DFT results

Within HSE06, substitutional platinum on the germanium site in rutile germania (in its lowest form at each charge) (remark: not checked against measurements) is found to have a defect relaxation volume in charge state +1 at EF = E_VBM of 4.3 Å^3 and a relaxation volume of the defect with charge +1, electron chemical potential at the CBM of 12.7 Å^3.
Within HSE06 on r2SCAN geometries, a Zn atom (bonded to 4 O at 1.94 to 2.17 Å) in a-InGaZnO (In:Ga:Zn = 2:1:3) (defect-free, quenched sample 7) (remark: such values missed their lab check; a learned potential made the glass) is found to have a ⁶⁷Zn quadrupole coupling C_Q (eQV_zz/h) of 31.2 MHz.
Within r2SCAN+rVV10, the etch step (*Ge)GeF3 + F(g) → *Ge• + GeF4(g) (F• breaking the last Ge-Ge back bond; once the site has reacted with 2 F2) on Ge(111) with every top Ge atom bearing a single F (1.25 nm² cell) (remark: not checked against measurements; an adsorbed atom starts beneath the surface; its electronic state is in doubt) is found to have a reaction energy with products still adsorbed, relative to the separated reactants of -3.58 eV and an E_des(product) of 0.50 eV.
The band of the Si-H stretch of SiH3 bonded to Si (one mode per cell) at the reacting site after the step Si2H6(g) → SiH3* + SiH3* (at two bonded surface atoms (bare Si and bare Ge)) on otherwise H-covered Si(110) (1.3 nm² cell) was studied in PBEsol (remark: not checked against measurements; the product may have lower forms; rough, from few k-points), where its infrared intensity per cell, sum of the two in-plane polarizations equals 270 km/mol.
A Zn atom (bonded to 4 O; 3.48 Å from the defect) at an O vacancy holding one H (charge -1; as H on metal; the missing O was bonded to 2 In and 2 Zn; nearest metals In at 2.0 Å, Zn at 2.0 Å, In at 2.1 Å, Zn at 2.3 Å and Ga at 3.4 Å) in a-InGaZnO (In:Ga:Zn = 2:1:2) was studied in HSE06 on r2SCAN geometries (remark: such values missed their lab check; a learned potential made the glass; it may ionize in a larger cell; metals trap two of the electrons, and in HSE06 such forms are almost never as stable as charge +1), where its ⁶⁷Zn quadrupole coupling C_Q (eQV_zz/h) equals 17.8 MHz.
Within r2SCAN ΔSCF on HSE06 geometries, an O atom (bonded to 4 Al at 1.82 to 2.04 Å; 4.3 Å from the defect's centre; 5.4 Å into the amorphous Al2O3 from the interface) at an O vacancy (charge +2; 3.7 Å into the amorphous Al2O3 from the interface) in a stack of amorphous Al2O3 film on amorphous SiO2 (remark: atoms' shifts narrowly missed their lab check; one small model of the interface; includes a wider rearrangement of the stack) is found to have an O 1s binding energy shift with respect to the same atom without the defect of 1.38 eV.
The mean spectrum of 8 random O atoms in amorphous gallium zinc oxide with an atomic Ga:Zn ratio of 5:1 (defect-free, quenched sample 6, 1 eV broadening, energy scale calibrated to ZnO's measured peak) was studied in LAK with a full core hole on r2SCAN geometries (remark: not checked against measurements; a learned potential made the glass), where its X-ray absorption cross section at the single peak of the oxygen K edge equals 1.09 Mb.
Within r2SCAN+rVV10, a short-circuited Ir(110)/Hf0.5Zr0.5O2(100)/Ir(110) capacitor with a tetragonal (P42/nmc) film (8 cation planes thick, ordered alloy, clamped to the polar phase's lattice, pseudocubic indices, fourfold axis in the plane along the polar phase's long axis, fcc Ir strained to fit the film, abrupt single-domain model, at the narrower of its two interfaces) (remark: not checked against measurements; the film reconstructed here) is found to have a distance between the film's outermost cation plane and the first electrode plane of 2.72 Å, a buckling of the interfacial electrode plane of 0.33 Å, an areal Bader charge density of the nearer half of the electrode of -0.02 e/nm², an average net Bader charge of the outermost O in the film of -1.18 e and a maximum protrusion of film oxygen beyond the film's outermost cations of 1.02 Å.
Within HSE06 on r2SCAN geometries, an In atom (bonded to 5 O; to 6 O without the defect; 2.40 Å from the defect) at an O vacancy (charge +2; the missing O was bonded to 2 In and 1 Ga; nearest metals Ga at 2.1 Å, In at 2.2 Å, In at 2.4 Å, Ga at 2.9 Å and Ga at 3.4 Å) in amorphous indium gallium oxide with an atomic In:Ga ratio of 1:2 (remark: such values missed their lab check, which had only other elements; a learned potential made the glass) is found to have a ¹¹⁵In quadrupolar coupling constant C_Q of 229 MHz.
Within HSE06 ΔSCF, an added F atom (bonded to 1 H at 0.94 Å; 2.2 Å into the amorphous SiO2 from the interface at the Si face (0001) of 4H-SiC) at a regular C-C bond with added 2 F (charge +1; spin moment 1 μB; 0.1 Å into the 4H-SiC from the interface at the Si face (0001) of 4H-SiC) in a stack of 4H-SiC/SiO2 heterostructure formed on the polar faces (model no. 4) (remark: atoms' shifts narrowly missed their lab check; one small model of the interface; the mean of any spin-split line; the passivant doesn't stay bonded at the defect; a bond of the stack has broken; the named bond stays whole, and another breaks) is found to have a F 1s BE (vs. 4H-SiC VBM, calibrated to one measured line) of 684.63 eV.
Within HSE06 on r2SCAN geometries, an O atom (bonded to 2 Ga and 1 Zn; 2.87 Å from the defect) at an O vacancy (charge 0; the missing O was bonded to 1 Ga and 2 Zn; nearest metals Zn at 1.5 Å, Ga at 1.7 Å, Zn at 1.9 Å, Ga at 3.2 Å and In at 3.6 Å) in amorphous In-Ga-Zn oxide (In:Ga:Zn = 1:4:1) (remark: such values missed their lab check; a learned potential made the glass; includes a lasting rearrangement of the glass) is found to have a nuclear quadrupole coupling constant C_Q of ¹⁷O of 4.75 MHz.
Within PBEsol ΔSCF on r2SCAN+rVV10 geometries, a Br atom (bonded to Ti) of intact adsorbed TiBr4 on clean Ir(111) (coverage 0.98 per nm²) (remark: not checked against measurements) is found to have a ΔBE(Br 3d5/2) vs. Br bonded to Ti in TiBr4(g) (adsorbate-free surface work function Φ added) of -2.24 eV.
Within r²SCAN, Ta substitution for Ti at the (131) TB of C54 TiSi2 (substituting for Ti 0.4 Å from the boundary plane, one solute atom per 0.73 nm², with a the shortest axis and c the longest) (remark: not checked against measurements) is found to have an energy of the segregated solute minus that of the solute on a substitutional site in bulk TiSi2 of 0.07 eV.
Substitutional aluminum on the zirconium site complexed with substitutional nitrogen on the oxygen site in ordered Hf0.5Zr0.5O2 (space group #7) (polar orthorhombic phase, Hf and Zr in alternate (001) planes, charge -1, spin 1/2, on the O site with 1 Hf and 2 Zr at a mean 2.11 Å, about C1 symmetry, nucleus: Al with 5 O at 1.92 to 2.06 Å and 1 N at 1.97 Å, part of the defect, 1.97 Å from the atom with the most spin) was studied in r2SCAN on HSE06 geometries (remark: the isotropic part lacks core polarization), where its isotropic ²⁷Al HFCC equals -37.9 MHz and its axial part b of the aluminum-27 hyperfine interaction (A∥ = A_iso + 2b) equals 0.78 MHz.
Within HSE06, HfO2 (polar orthorhombic, No. 29) doped with La and V on 6.25% and 6.25% of the cation sites respectively (stress-free, one quasi-random Hf28La2V2O64 cell, single domain, axis 1 the long one and 3 along the polarization as counted from fluorite) (remark: not checked against measurements) is found to have an e31 piezoelectric coefficient of -1.67 C/m², an e32 piezoelectric coefficient of -1.24 C/m², an e15 piezoelectric coefficient of 0.41 C/m² and an e24 piezoelectric coefficient of 0.80 C/m².
Within HSE06 on r2SCAN+rVV10 geometries, Ti-substituted Pbca HfO2 (antipolar orthorhombic), Ti/(all cations) = 12.5% (clamped to the polar phase's (001) plane at 0% biaxial strain, in its own lowest orientation, one quasi-random Hf28Ti4O64 cell) (remark: not checked against measurements) is found to have a ΔE vs. polar Pca21 film of -5.5 meV per formula unit.